Computed values

| Formula | Case | Theory | Remark | Result |
|---|---|---|---|---|
| bare monoclinic ZrO2(-111) | Si atom (bonded to 3 H and Si, and to O of the surface) of intact adsorbed Si2H6, coverage 0.75 per nm² | PBEsol ΔSCF on r²SCAN+rVV10 geometries | its lab check passed, but had no case like this; at best metastable, as a reacted form is lower | core-level Si 2p3/2 binding energy (from the vacuum level of the adsorbate-free surface, calibrated to one measured line) 105.56 eV |
| CoSi2(111) without adsorbates, its outer trilayer consisting of one Co plane between two Si planes | surface Si atom (bonded to 3 Co and 3 Si, and to Sn of the adsorbate; 0.1 Å below the adsorbate-free surface's top heavy atom) beside intact adsorbed SnCl4, coverage 0.91 per nm² | PBEsol ΔSCF on r²SCAN+rVV10 geometries | its lab check passed, but had no case like this; partly dissociated, with a bond stretched by over 18%; at best metastable, as a reacted form is lower | core-level Si 2p3/2 binding energy (from the Fermi level, calibrated to one measured line) 99.34 eV; core-level Si 2p3/2 binding-energy shift (relative to the substrate's own line) -0.23 eV |
| Si(100)-(2×1), with one Cl on each dimer atom | surface Si atom (bonded to 3 Si, and to Si of the adsorbate; 1.9 Å below the adsorbate-free surface's top heavy atom) beside reacted SiH2 (turned into ClH2Si (with Cl from the slab, on Si)), coverage 0.85 per nm² | r²SCAN ΔSCF on r²SCAN+rVV10 geometries | its lab check passed, but had no case like this; other products may be lower | core-level Si 2p3/2 binding energy (from the vacuum level of the adsorbate-free surface, calibrated to one measured line) 104.94 eV; core-level Si 2p3/2 binding-energy shift (relative to the substrate's own line) 0.01 eV; initial-state part of the Si 2p3/2 shift (relative to the substrate's own line) -0.09 eV; final-state (screening) part of the Si 2p3/2 shift (relative to the substrate's own line) 0.10 eV |
| clean NiSi(010) surface (indexed in Pnma with b as the shortest axis) | surface Si atom (bonded to 4 Ni and Si, and to Zr of the adsorbate; 0.2 Å above the adsorbate-free surface's top heavy atom) beside intact adsorbed ZrCp(NMe2)3, coverage 0.44 per nm² | r²SCAN ΔSCF on r²SCAN+rVV10 geometries | its lab check passed, but had no case like this; the thin slab distorts; the surface is metastable, as it has a lower form; partly dissociated, with a bond stretched by over 18% | core-level Si 2p3/2 binding energy (from the Fermi level, calibrated to one measured line) 98.76 eV; core-level Si 2p3/2 binding-energy shift (relative to the substrate's own line) -0.81 eV; initial-state part of the Si 2p3/2 shift (relative to the substrate's own line) -0.69 eV; final-state (screening) part of the Si 2p3/2 shift (relative to the substrate's own line) -0.12 eV |
| α-cristobalite SiO2(101) with 4.9 single silanols per nm² | Si atom (in C4H12NO3Si; bonded to 2 H and N, and to O of the surface) of the adsorbed product of the step O-SiH2(NEt2)* + O3 → O-SiH2(NEtCHMe-OOOH)* (earlier: SiH2(NEt2)2 binds at O-H and loses NEt2 as HNEt2), coverage 0.61 per nm² | r²SCAN ΔSCF on r²SCAN+rVV10 geometries | its lab check passed, but had no case like this; the product may have lower forms | core-level Si 2p3/2 binding energy (from the vacuum level of the adsorbate-free surface, calibrated to one measured line) 107.25 eV; core-level Si 2p3/2 binding-energy shift (relative to the substrate's own line) -1.39 eV; initial-state part of the Si 2p3/2 shift (relative to the substrate's own line) -1.19 eV; final-state (screening) part of the Si 2p3/2 shift (relative to the substrate's own line) -0.20 eV |
| β-Si3N4 (0001) surface without adsorbates | surface Si atom (bonded to 3 N, and to N of the adsorbate; 0.2 Å below the adsorbate-free surface's top heavy atom; one of 2 alike) beside reacted SiH2(NHtBu)2 (split into C8H19N2Si (on N and Si), H (on Si) and 2 × H (on N)), coverage 0.67 per nm² | PBEsol ΔSCF on r²SCAN+rVV10 geometries | its lab check passed, but had no case like this; the surface is metastable, as it has a lower form; other products may be lower | core-level Si 2p3/2 binding energy (from the vacuum level of the adsorbate-free surface, calibrated to one measured line) 107.02 eV; core-level Si 2p3/2 binding-energy shift (relative to the substrate's own line) 0.29 eV |
| clean TiN(100) surface | Si atom (in SiH3; bonded to 3 H, and to N of the surface) of the adsorbed product of the step Si2H6 → SiH3* + SiH3*, coverage 0.86 per nm² | PBEsol ΔSCF on r²SCAN+rVV10 geometries | its lab check passed, but had no case like this; the product may have lower forms | core-level Si 2p3/2 binding energy (from the Fermi level, calibrated to one measured line) 101.62 eV |
| (OH + H)/Si0.5Ge0.5(100) (Si–OH and Ge–H on each dimer, alternate sides of the row) | surface Si atom (bonded to O, Si and Ge, and to C of the adsorbate; 1.5 Å below the adsorbate-free surface's top heavy atom) beside reacted hexafluorobutadiene (inserted into a surface Ge-Si bond), coverage 0.82 per nm² | r²SCAN ΔSCF on r²SCAN+rVV10 geometries | its lab check passed, but had no case like this; one random arrangement of the alloy; other products may be lower | core-level Si 2p3/2 binding energy (from the vacuum level of the adsorbate-free surface, calibrated to one measured line) 104.93 eV; core-level Si 2p3/2 binding-energy shift (relative to the substrate's own line) 1.29 eV; initial-state part of the Si 2p3/2 shift (relative to the substrate's own line) 0.69 eV; final-state (screening) part of the Si 2p3/2 shift (relative to the substrate's own line) 0.60 eV |